According to harmonic transition-state theory on optB88-vdW//rev-vdW-DF2, the reaction Cu(Me-amd)* + O* → Cu* + CH3NC(CH3)(O)NCH3* on Cu(111) (Me-amd: N,N'-dimethylacetamidinate) (remark: the same calculation in rev-vdW-DF2 missed its lab check on barriers; no saddle was found on the path) has a log10 of the forward rate constant in s⁻¹ (200 °C, per site at unit coverages) of -3.1, a log10 of the forward rate constant in s⁻¹ (300 °C, per site at unit coverages) of -0.4, a log10 of the forward rate constant in s⁻¹ (400 °C, per site at unit coverages) of 1.6 and a log10 of the backward rate constant in s⁻¹ (300 °C, per site at unit coverages) of 11.6.

According to r2SCAN+rVV10//rev-vdW-DF2, adsorbed H₂ on Ir(111) (remark: the same calculation in rev-vdW-DF2 missed its lab check) has an adsorption energy (negative if bound) of -0.06 eV.

At the scalar-relativistic r2SCAN level, an isolated pair of neutral Kr and Os atoms (lowest electronic state found) shows an energy of the next electron configuration found above the lowest (1.5 Å apart) of 0.49 eV, an energy of the next electron configuration found above the lowest (1.6 Å apart) of 0.06 eV, an energy of the next electron configuration found above the lowest (1.8 Å apart) of 0.01 eV, an energy of the next electron configuration found above the lowest (2 Å apart) of 0.01 eV, an energy of the next electron configuration found above the lowest (2.2 Å apart) of 0.24 eV and an energy of the next electron configuration found above the lowest (2.4 Å apart) of 0.20 eV.

At the ωB97M-V//ωB97X-D3(BJ) level, the gas-phase dissociation Sn(CH2tBu)Cl3⁺ → Sn(CH2tBu)Cl2 + Cl⁺ (remark: not checked against measurements; the ion is at best metastable) shows a dissociation energy at 0 K of 7.08 eV.

At the B3LYP-D4/C-PCM level, the second transition state in the aqueous cleavage of the Si-Si bond of SiH(GeH3)(SiH3)-SiH3 (a cluster model of SiGe) by OH⁻ (3 further explicit waters, etchant at 1 mol/L, associative path; at this point: Si-Si breaks) shows a Si-Si distance (bond to the leaving group) of 2.984 Å and a magnitude of the imaginary frequency of 88 cm-1.

At the rev-vdW-DF2//r2SCAN+rVV10 level, Si2H6 adsorbed on bare anatase TiO2(101) (coverage 0.86 per nm², intact) (remark: not checked against measurements; at best metastable, as a reacted form is lower in r2SCAN+rVV10) shows an adsorption energy (negative if bound) of -0.49 eV.

According to PBEsol (partly with r2SCAN force constants) + T-matrix and Boltzmann transport, C on Si's site in zinc-blende GeSi in F-43m (ordered model, neutral, 1e20 defects/cm³) (remark: the same calculation in r2SCAN missed its lab check; the real, disordered material conducts heat much less well) has a lattice thermal conductivity at 200 K of 117 W/(m K), a lattice thermal conductivity at 400 K of 58.6 W/(m K) and a lattice thermal conductivity at 600 K of 39.1 W/(m K).

According to optB88-vdW//r2SCAN+rVV10, the reaction SiMe3(NEt2) → C7H18NSi* + H* (by C-H scission; SiMe3(NEt2) = (diethylamino)trimethylsilane) on bare Mo(110) (1.12 nm² cell) (remark: r2SCAN+rVV10 missed its lab check on barriers) has an activation barrier (from the adsorbed state) of 0.47 eV and a transition-state energy (relative to the separated reactants) of -0.56 eV.

At the transition-state theory on optB88-vdW//r2SCAN+rVV10 level, the reaction Mo(CO)6 → Mo(CO)5* + CO at a full inhibitor layer of trimethoxy(propyl)silane (bound by Si(nPr)(OMe)3 + H* → SiC5H13O2* + CH4O; 2.8 per nm²), less one molecule per cell, on amorphous SiO2 with 4.1 OH per nm² (1.45 nm² cell, gas at 10 Pa) (remark: not checked against measurements; one patch of a glass that a learned potential made; the slab has a lower form; with estimated vibrations) shows a log10 of the net rate per site in s⁻¹, ignoring competing reactions (150 °C) of -4.5, a log10 of the net rate per site in s⁻¹, ignoring competing reactions (250 °C) of -3.8 and a log10 of the net rate per site in s⁻¹, ignoring competing reactions (350 °C) of -3.3.

According to r2SCAN+rVV10, antipolar orthorhombic (Pbca) ZrO2 with Mg on 3.12% of the cation sites and compensating vacancies on 1.56% of the O sites (clamped to the polar phase's (001) plane at -2% biaxial strain, in its own lowest orientation, one quasi-random Zr31MgO63 cell) has a mean Bader charge of Mg of 1.77 e, a mean Bader charge of Zr of 2.69 e and a mean Bader charge of O of -1.35 e.

At the HSE level, interstitial Cr diffusion in 4H-SiC in P6₃mc (path: the lowest for long-range travel within one plane, charge 0) (remark: a change of spin could lower the barrier; the supercell may bias an open shell's anisotropy; a doubtful electronic state; not checked against measurements) shows a lowest principal value of the saddle's elastic dipole less the ground state's orientation average (positive if it expands the crystal) of -1.1 eV, a middle principal value of the saddle's elastic dipole less the ground state's orientation average (positive if it expands the crystal) of 5.0 eV and a highest principal value of the saddle's elastic dipole less the ground state's orientation average (positive if it expands the crystal) of 36.7 eV.

At the DD-PBE0 level, O_i defect in amorphous In-Ga-Zn oxide, cation ratio In:Ga:Zn = 2:3:1 (at a site where it rests at charge 0 as a peroxide ion, with O bonded to Ga at 2.11 Å, In at 2.20 Å, In at 2.54 Å, and O bonded to Ga at 2.16 Å, In at 2.17 Å, In at 2.48 Å) (remark: a learned potential made the glass; not checked against measurements, and a related check on crystals missed; a single hole may be bound too weakly; one site in one model; includes a lasting rearrangement of the glass; a lower form of another sort isn't counted) shows an effective correlation energy U of -0.90 eV.

At the r2SCAN-D4//ωB97X-D3(BJ) level, the gas-phase ion-pair formation e⁻ + SiEtCl3 → SiEtCl2⁺ + Cl⁻ + e⁻ (remark: not checked against measurements) shows a thermochemical threshold energy at 0 K of 8.35 eV.

According to ωB97M-V//r2SCAN+rVV10, hydroxylated α-Al₂O₃(0001) (15.3 bridging OH per nm²) with adsorbed CO₂ (molecularly adsorbed at 0.73 per nm²) (remark: not checked against measurements) has an adsorption energy (negative if bound) of -0.42 eV.

According to harmonic transition-state theory on rev-vdW-DF2, the reaction H2O* + F* → HF* + OH* on Ru(0001) (remark: this method missed its lab check on barriers) has a log10 of the backward rate constant in s⁻¹ (300 °C, per site at unit coverages) of 12.3.

According to harmonic transition-state theory on r2SCAN+rVV10//rev-vdW-DF2, the reaction CHCHCHCHCHCHCCH* → CHCHCHCHCCH* + C2H2* on Al-terminated θ-CuAl2(001) (remark: the same calculation in rev-vdW-DF2 missed its lab check on barriers; the surface itself rearranges) has a log10 of the forward rate constant in s⁻¹ (200 °C) of -3.0, a log10 of the forward rate constant in s⁻¹ (300 °C) of 0.0, a log10 of the forward rate constant in s⁻¹ (400 °C) of 2.1 and a log10 of the backward rate constant in s⁻¹ (300 °C, per site at unit coverages) of -3.2.

According to r2SCAN on r2SCAN+rVV10 geometries, free-standing wz-GaN(0001) (bulk space group P6_3mc, thickness of 2 cation layers) (2×2 cell, with 1 × (N³⁻ added on the positive face and N³⁻ taken off on the negative face) per 35 Å² cell, faces named by its polarization as cut) (remark: not checked against measurements; the film left that phase as it relaxed, and what it became depends on the search; the phase may yet survive in DFT) has an excess energy per surface area (mean of both faces, relative to the crystal) of 2.359 J/m², an energy relative to the bulk wurtzite (P63mc) phase of 1293.2 meV per cation and a vacuum level at the polarization's positive face minus that at its negative face of -0.43 eV.

At the r2SCAN+rVV10 level, one H2 molecule in a-SiC:H (42 at.% H, Si₄₀C₄₄H₆₀) (at the bottleneck in one periodic cell, closest contact 1.76 Å between H of the gas and H of the glass, opening centred 1.23 Å from the nearest atom of the undisturbed structure) (remark: not checked against measurements; the glass is a bond-switching model) shows a barrier to permeation (highest point of the easiest path through the glass, relative to the free gas) of 0.36 eV, a barrier to diffusion (highest point of the easiest path through the glass, relative to the lowest site) of 0.47 eV and a zero-point correction to the barrier to permeation of 0.10 eV.

According to rev-vdW-DF2//r2SCAN+rVV10, the removal of one surface atom as Ru(g) on initially bare RuAl(110), after adsorbing 12.0 O per nm² (1.00 nm² cell) (remark: not checked against measurements; a rebuilt layer, which a real surface needn't reach; an upper bound; r2SCAN+rVV10's magnetism here may be an artefact; this coverage is unstable against its neighbours, or a lower structure was missed) has a removal energy (at the easiest site found, with any ligands taken from the surface) of 7.58 eV.

According to RPBE//rev-vdW-DF2, the reaction 1/2 CoSi(s) + SiH2Cl2(g) → 1/2 CoSi2(s) + 1/2 SiCl4(g) + H2(g) (remark: not checked against measurements) has an electronic reaction energy of -0.03 eV, a reaction free energy with each gas at 1 bar (200 °C) of -0.21 eV, a reaction free energy with each gas at 1 bar (300 °C) of -0.24 eV and a reaction free energy with each gas at 1 bar (400 °C) of -0.27 eV.

According to rev-vdW-DF2 with HSE06 band edges, Cl replacing O (ClO) in Al₂MgO₄ spinel in Fd3̄m (using elemental reference phases for the atomic chemical potentials) (remark: not converged with the cell's size; not checked against measurements) has a formation energy with Fermi level in mid gap of 4.00 eV and a most stable charge with Fermi level in mid gap of 1 e.

According to PBEsol + defect scattering theory, Si vacancy in Mo5Si3 in I4/mcm (the 8h Si site) (remark: not checked against measurements) has a residual resistivity in the dilute limit (averaged over directions) of 22.2 μΩ cm per at.%.

According to r²SCAN, an O atom (bonded to 1 In and 2 Ga at 1.84 to 2.09 Å) in InGaZnO₄ in a low-density amorphous state at 5.24 g/cm³ (non-defective cell, melt-quench realization 4) (remark: such values missed their lab check; a learned potential made the glass) has a quadrupole coupling C_Q of ¹⁷O of 5.22 MHz and a field-gradient asymmetry η of 0.30.

At the r2SCAN on r2SCAN+rVV10 geometries level, intact adsorbed HfCp(NMe2)3 on bare cubic TaN(100), distorted (coverage 0.65 per nm²) (remark: the thin slab distorts; the surface is metastable, as it has a lower form; a bond of the surface opens) shows a work function with the adsorbate of 2.89 eV.